DFT results

| formula | case | theory | In 5s weight in the excess-electron MO of the relaxed anion [%] | O 2p weight in the excess-electron MO of the relaxed anion [%] | In 5p weight in the excess-electron MO of the relaxed anion [%] | share of the attached electron's orbital in the relaxed anion not accounted for by the isolated atoms' occupied shells [%] | RMS radius of the excess-electron orbital in the relaxed anion [Å] |
|---|---|---|---|---|---|---|---|
| gaseous In(O2CH)3 | name: tris(formato)indium | ωB97M-V//ωB97X-D3(BJ) | 43 | 26 | 21 | 5 | 2.0 |